| Formula | Space group | Method | Result |
|---|---|---|---|
| BeOsTa | P6̄2m | r²SCAN | formation energy per atom -0.57 eV atom⁻¹ |
| As₂Pd₃SbSc₃ | P6̄2m | r²SCAN | bulk modulus K 123 GPa |
| Li2Ca3Si2B12 | I4/mmm | r²SCAN | magnetic moment per atom 0.00 μB/atom |
| GdH₄Y₂ | P3m1 | r²SCAN | volumetric mass density 5.23 g/cm^3; signed distance to the hull of all other phases (positive above) 49 meV/atom; crystal binding energy relative to isolated atoms 3.72 eV atom⁻¹; DOS(EF) 0.34 per eV per atom |